Calculated properties

Q: What does r²SCAN give for Ca9ReO9 in P4/nmm?
A: The shear modulus is 85 GPa and the Young's modulus of elasticity is 207 GPa.

Task: estimate the optB86b-vdW result for MgNa2SbBr in #129.
Answer: formation enthalpy -1.0 eV per atom

Task: estimate the the study of doping limits (r2SCAN, against HSE06's band edges) result for ZrZn2ON2 in #186.
Answer: n-type doping limit (E_CBM − E_F) 0.83 eV

Q: What does HSE06 give for WSi2N4 in #194?
A: The computed E_g^dir is 3.35 eV and the computed band gap with SOC is 2.93 eV.

Task: estimate the r²SCAN result for Ca2HgGa in Fm-3m.
Answer: K_0 42 GPa

Task: estimate the HSE06 result for TaSbO5 in #13.
Answer: computed E_g 2.2 eV

Task: estimate the r²SCAN result for Cu6Y4Rb3O4I13 in #51.
Answer: K_0 16 GPa

Q: What does HSE06 give for Ni12Zn6GdNaO32 in #8?
A: The crystal density is 5.73 g cm⁻³ and the energy relative to competing phases is 203 meV/atom.

Task: estimate the r2SCAN+rVV10 result for a Zn3CdS4(2 3 0) slab in #31.
Answer: specific surface energy 0.6 J/m2

Q: What does r²SCAN give for technetium dinitride in #205 (remark: the magnetic order is undecided)?
A: The maximum on-site magnetic moment is 1.85 μB, the magnetisation μ_0M is 1.11 T, the absolute DOS spin polarization at E_F is 13 % and the energy change from FM to the most stable non-FM ordering is 1.1 meV per magnetic atom.

Task: estimate the r²SCAN result for AlRuLu in #62.
Answer: net magnetization 0.0 μ_B/atom

Q: What does r²SCAN give for GeSi3C4 in P63mc?
A: The shear modulus is 191 GPa and the Young's modulus of elasticity is 443 GPa.

Task: estimate the r²SCAN result for a neutral N vacancy defect (Vac_{N}) in AlMn8Si7N16 in #81 (under nitrogen-rich conditions).
Answer: energy of formation 2.8 eV

Q: What does r2SCAN+U give for Mn14Mg13O42 in #148?
A: The crystal density is 4.30 g cm⁻³, the energy relative to competing phases is 33 meV/atom and the DOS(E_F) is 0.29 per eV per atom.

Q: What does r2SCAN+rVV10 give for Bi4Sn2Pt3Rh3 in #12?
A: The K_0 is 135 GPa.

Task: estimate the PBEsol result for Pt4CuAl in Cmmm.
Answer: shear modulus 83 GPa and Young's modulus of elasticity 224 GPa

Q: What does r²SCAN give for Pt5Ba in #191?
A: The shear modulus is 68 GPa and the Young's modulus of elasticity is 179 GPa.

Task: estimate the r²SCAN result for PbMnHf in #129.
Answer: formation enthalpy 0.0 eV per atom

Q: What does PET-MAD corrected by r2SCAN, by classical dynamics give for La2Pb4O7 in #12 (element: O, temperature: 1200, vacancies: 2)?
A: The log10 of the O tracer diffusion coefficient (or its upper bound) at 1200 K with 2% O vacancies, from MD with a DFT-corrected potential is -6.29 cm²/s and the log O-ion conductivity (or upper bound) at 1200 K with 2% O vacancies is -0.56 log₁₀ of S/cm.

Task: estimate the r2SCAN+rVV10 result for NiTh2La in #62.
Answer: shear modulus 20 GPa and Young's modulus of elasticity 53 GPa

Q: What does r2SCAN+rVV10 give for PbRb8Br7 in #215?
A: The K_0 is 14 GPa.

Task: estimate the HSE06 result for cesium dititanate in #12.
Answer: computed E_g 5.2 eV

Q: What does LDA against the same mixture relaxed again give for ScCaS2 in #166 (compare: mixture)?
A: The ΔE_LDA vs. competing-phase mixture is 34 meV/atom.

Q: What does a fit to the RPA's screening (on r2SCAN's bands) give for Ga2ScLuSrOS6 in #149?
A: The inverse screening length is 1.24 Å⁻¹.